{"compound": "Ca4As2O", "space_group": "Pnma", "system": "(011) face", "method": "r2SCAN+rVV10", "specific surface energy [J/m²]": 0.84}